First-principles data

- gas-phase dissociative ionization e⁻ + Nb(NtBu)Cl3 → NbCl3⁺ + NtBu + 2 e⁻: PBE0-D3(BJ)//ωB97X-D3(BJ) (remark: not checked against measurements) thermochemical threshold at 0 K 13.50 eV
- gas-phase dissociation Se(vinyl)Cl → SeCl + C2H3: CCSD(T)//ωB97X-D3(BJ) (remark: not checked against measurements) BDE(0 K) 3.03 eV
- Cl atom elimination from CoCl<sub>2</sub>Br upon gas-phase electron capture to leave the CoClBr⁻ anion: CCSD(T)//ωB97X-D3(BJ) (remark: not checked against measurements; some of this molecule's thresholds have a large triples correction) thermochemical threshold at 0 K -0.69 eV
- gaseous Mo(CO)2(PH3), name: dicarbonyl(phosphine)molybdenum: ωB97M-V//ωB97X-D3(BJ) (remark: not checked against measurements) vertical ionization potential 7.21 eV, vertical electron affinity (VEA) 0.76 eV, adiabatic electron affinity 0.81 eV, anion VDE 0.85 eV
- gas-phase reaction Si(OCH3)3(CH2CH2CH3) + B(OH)(OSiH3)2 → Si(OCH3)2(CH2CH2CH3)(OB(OSiH3)2) + CH3OH, second reactant: a molecular model of boron's hydroxyl; surface modeled: silica: PBE0-D3(BJ)//ωB97X-D3(BJ) (remark: not checked against measurements) enthalpy change of the reaction at 298 K -10.4 kJ/mol
- a-InZnO (In:Zn = 1:1), In atom (bonded to 6 O; 2.59 Å from the defect) at interstitial H (charge +1; as a hydroxyl; nearest metals In at 2.6 Å, Zn at 2.6 Å, In at 2.7 Å, In at 2.9 Å and In at 3.0 Å): LAK on r²SCAN geometries (remark: such values missed their lab check, which had only other elements; a learned potential made the glass; includes a lasting rearrangement of the glass) ¹¹⁵In quadrupolar coupling constant C_Q -200 MHz
- amorphous-phase Ga<sub>2</sub>O<sub>3</sub>, O atom (bonded to 3 Ga; 3.62 Å from the defect) (the lower in coupling of 2 such) at an O vacancy holding one H (charge -1; as H on metal; the missing O was bonded to 3 Ga; nearest metals Ga at 1.7 Å, Ga at 1.8 Å, Ga at 2.5 Å, Ga at 3.0 Å and Ga at 3.7 Å): LAK on r²SCAN geometries (remark: such values missed their lab check; a learned potential made the glass; metals trap two of the electrons, and in HSE06 such forms are almost never as stable as charge +1) NQCC C_Q for ¹⁷O -6.00 MHz
- hexagonal indium(III) nitride (P6<sub>3</sub>mc), Tl replacing In at the I<sub>2</sub> fault, (0001) plane,, charge 0: HSE06 on r²SCAN geometries (remark: not checked against measurements) segregation energy at the site closest to the fault plane (negative = bound) -0.041 eV
- AcOOH-mediated oxidation of the silicon model compound SiH<sub>2</sub>(OH)–SiH(SiH<sub>3</sub>)<sub>2</sub> at its Si–Si bond in water, 3 further explicit waters, etchant at 1 mol/L, multistep oxidation: PBE0-D3(BJ)/SMD//B3LYP-D4 (remark: this method missed its lab check) maximum Gibbs energy rise from the reactants or any minimum to a later transition state at 25 °C 72.8 kJ/mol, per-bond log10 TST rate (rate in s⁻¹) for 1 M etchant at T = 25 °C 0.0
- HF on an amorphous Ta<sub>2</sub>O<sub>5</sub> film surface with [OH] = 4.7 nm⁻², coverage 0.79 per nm², intact: r²SCAN+rVV10 (remark: one small patch, and a learned potential made the glass; the surface is metastable, as it has a lower form) total Bader charge summed over the adsorbate atoms, net of nuclear charge -0.07 e, adsorption-induced vacuum level shift 0.70 eV
- alpha-quartz silicon dioxide, Zn at the Si position, in its lowest form at each charge: HSE (remark: not checked against measurements) acceptor level (0/−1) above E<sub>v</sub> 2.37 eV
- hexagonal ruthenium metal (P6<sub>3</sub>/mmc), (1 1 -2 14)-oriented surface, unreconstructed, vicinal to (0001): GGA-PBEsol (remark: not checked against measurements) E<sub>surf</sub> 3.4 J m-2
- 4H-SiC(0001), with one OH on each top Si atom, ordered monolayer of the silanetriol C12H28O3Si (O-H* + R-Si(OH)3 → O-Si(OH)2R* + H2O, R = dodecyl), 4.88 molecules per nm², 2 per cell: r²SCAN+rVV10 on rev-vdW-DF2 geometries (remark: this kind of calculation missed its lab check; on the hexagonally stacked one of this polytype's two terraces; such changes were mostly too negative; the silanes aren't cross-linked) work function change upon coating (vacuum level shift, no band bending) -0.01 eV
- the asymmetric 33.6° grain boundary (-2 -13 5)/(-3 -3 2) (Σ33) in fcc Au: PBEsol + Landauer transport (remark: the same calculation in r2SCAN missed its lab check; a form of nearly equal energy has another resistance) resistance–area product (RA) 0.318 fΩ m², mean electron reflection probability for incidence from the (-2 -13 5) grain 23.4 %, mean electron reflection probability for incidence from the (-3 -3 2) grain 19.9 %, area-normalized Landauer conductance 0.6794 ×10¹⁵ S/m²
- V_O + 2 F near the a-HfO<sub>2</sub>/a-In<sub>3</sub>GaZn<sub>2</sub>O<sub>8</sub> interface, 0.5 Å into the amorphous In3GaZn2O8 from interface 1: r²SCAN (remark: one site in one model; a lower structure may be missing; not checked against measurements) binding energy of 2 F relative to free atoms (positive = bound), with the Fermi level at the valence band maximum of amorphous In<sub>3</sub>GaZn<sub>2</sub>O<sub>8</sub> 8.39 eV, binding energy against dissociation into 2 free F atoms (positive = bound), at E<sub>F</sub> = E<sub>V</sub> + E<sub>g</sub>/2 of amorphous In<sub>3</sub>GaZn<sub>2</sub>O<sub>8</sub> 9.57 eV
- amorphous Ga-Zn oxide (Ga:Zn = 1:2), O atom (bonded to 1 Ga and 3 Zn; 3.32 Å from the defect) at an O vacancy (charge +2; the missing O was bonded to 2 Ga and 2 Zn; nearest metals Ga at 2.1 Å, Zn at 2.4 Å, Zn at 2.8 Å, Ga at 3.0 Å and Zn at 3.4 Å): HSE06 on r²SCAN geometries (remark: such values missed their lab check; a learned potential made the glass; includes a lasting rearrangement of the glass) NQCC C_Q for ¹⁷O 2.67 MHz
- otherwise uncovered silicon (001) surface with 2×1 periodicity, reaction Ga(C2H5)2* → GaC2H5* + H* + C2H4(g) (β-hydride elimination; the group's β H atom goes to a surface Si atom that is three or more bonds from its site) at the two atoms of one dimer (Si-Ga(C2H5)2 and Si-H), 2.36 nm² cell: r²SCAN+rVV10 (remark: the surface rearranged as it relaxed) ZPE(TS) − ZPE(initial state of the path) -0.13 eV
- Ni(CH<sub>2</sub>CHCH<sub>2</sub>)* → Ni* + CH<sub>2</sub>CHCH<sub>2</sub>* step on aluminum/nickel-terminated NiAl(110): rev-vdW-DF2 (remark: this method puts whole depositions too far uphill) energy change of the surface reaction, each species adsorbed on its own 0.85 eV
- LiNbO3-type lithium metatantalate, Mo at the Li position: HSE FWHM at 300 K of the luminescence from electron capture by a centre of charge +4 0.74 eV
- gas-phase dissociation AlH(OSiMe3) → AlH + OSiMe3: B2GP-PLYP-D3(BJ)//ωB97X-D3(BJ) (remark: not checked against measurements) BDE(0 K) 4.41 eV
- gas-phase reaction AuMe(PMe3) → AuMe + PMe3: CCSD(T)//PBE0-D3(BJ) DH_298 (bond dissociation enthalpy) 185.8 kJ/mol
- C_B in free-standing monolayer h-BN: dielectric-dependent range-separated hybrid r²SCAN stable charge state at midgap Fermi level 1 e, highest stable charge state 1 e, most negative thermodynamically stable charge -1 e
- gas-phase dissociative ionization e⁻ + SeMe(iPr) → Se(iPr) + CH3⁺ + 2 e⁻: PBE0-D3(BJ)//ωB97X-D3(BJ) (remark: not checked against measurements) thermochemical threshold at 0 K 12.62 eV
- reaction Si<sub>2</sub>H<sub>6</sub>* + I* → SiH<sub>3</sub>SiH<sub>2</sub>* + HI* on Si-terminated TaSi<sub>2</sub>(10-12): RPBE//rev-vdW-DF2 (remark: an adsorbate has partly split; the surface itself rearranges) E<sub>TS</sub> − E<sub>IS</sub>, with the reactants adsorbed separately as the initial state 1.07 eV
- the aqueous cleavage of the Si-O bond of Si(OSiH3)2(CH3)-OSiH3 (a cluster model of a low-k organosilicate) by water (helped by NH4⁺), 3 further explicit waters, etchant at 1 mol/L, associative path: ωB97M-V/SMD//B3LYP-D4 (remark: this method missed its lab check) gas-phase electronic contribution to the activation free energy at 25 °C 73.5 kJ/mol, implicit-solvent correction to the activation free energy at 25 °C -30.5 kJ/mol, vibrational zero-point term in the activation Gibbs energy at T = 25 °C 7.8 kJ/mol, thermal enthalpy part of the Gibbs energy barrier at 25 °C -9.5 kJ/mol, activation entropy term −TΔS‡ at 25 °C 78.6 kJ/mol
- L10 PdZn: TASK (remark: not checked against measurements) Sharvin conductance per unit area through the (001) plane 0.920 ×10¹⁵ S/m², Sharvin conductance per unit area through the (100) plane 0.634 ×10¹⁵ S/m², Sharvin conductance per unit area through the (110) plane 0.543 ×10¹⁵ S/m², Sharvin conductance per unit area through the (101) plane 0.705 ×10¹⁵ S/m², Sharvin conductance per unit area through the (111) plane 0.668 ×10¹⁵ S/m², average Sharvin conductance per unit area over all plane orientations 0.691 ×10¹⁵ S/m²
- Pt5CdP (P4/mmm), r2SCAN structure: LAK Sharvin conductance per unit area through the (001) plane 0.437 ×10¹⁵ S/m², Sharvin conductance per unit area through the (100) plane 0.467 ×10¹⁵ S/m², Sharvin conductance per unit area through the (110) plane 0.465 ×10¹⁵ S/m², Sharvin conductance per unit area through the (101) plane 0.474 ×10¹⁵ S/m², Sharvin conductance per unit area through the (111) plane 0.477 ×10¹⁵ S/m²
- CH<sub>3</sub>CHC* → CH<sub>2</sub>CHC* + H* on Ni/Si-terminated NiSi(111): rev-vdW-DF2 (remark: not checked against measurements) energy change of the surface reaction, each species adsorbed on its own -0.06 eV
- P63mc 4H-SiC with 2.08% B occupancy of the C sublattice (1.0×10²¹ cm⁻³), periodic array of neutral dopants, site beside 4 Si (quasi-cubic), at the undoped r2SCAN lattice, site symmetry 3m, no spin-orbit coupling: r²SCAN (remark: not checked against measurements; another form is close in energy, and other methods may prefer it) dopant-induced shift of the lowest CBM sublevel 0.026 eV, spectral weight of the lowest CBM-derived level 62 %, shift of the second-lowest split CBM level upon doping 0.116 eV, spectral weight of the first excited sublevel of the split conduction band minimum (CBM) 23 %, energy shift upon doping of the third-lowest level of the split conduction band minimum 0.212 eV, spectral weight of the third-lowest level into which the conduction band edge splits 13 %
- aqueous deprotonation reaction [Al(C<sub>6</sub>H<sub>4</sub>O<sub>2</sub>)(H<sub>2</sub>O)<sub>4</sub>]⁺ → [Al(C<sub>6</sub>H<sub>4</sub>O<sub>2</sub>)(OH)(H<sub>2</sub>O)<sub>3</sub>] + H⁺, ligand, in any protonation state: catecholate: ωB97M-V/SMD//B3LYP-D4 with 12 explicit outer waters plus a DLPNO-CCSD(T) correction found without them (remark: the same calculation in ωB97M-V/SMD missed its lab check; the method's mean absolute error on like measurements is 1.9 log units) acid ionization constant (pK_a) at 25 °C 5.3
- gas-phase ion-pair formation e⁻ + GaMe(Me-amd) → Ga(Me-amd)⁺ + CH3⁻ + e⁻, Me-amd: N,N'-dimethylacetamidinato: B2GP-PLYP-D3(BJ)//ωB97X-D3(BJ) (remark: not checked against measurements) thermochemical threshold at 0 K 8.54 eV
- am-InGaZnO<sub>4</sub> with a surface OH concentration of 6.9 per nm², Cl atom (in Cl3Si; bonded to Si; one of 3 alike) of reacted SiCl4 (split into Cl3Si (on O) and Cl (on Ga)), coverage 0.86 per nm²: r²SCAN ΔSCF on r²SCAN+rVV10 geometries (remark: its lab check passed, but had no case like this; one small patch, and a learned potential made the glass; the surface is metastable, as it has a lower form; other products may be lower) Cl 2p3/2 BE (vs. E<sub>vac</sub> of the adsorbate-free surface, one-point calibration to experiment) 205.23 eV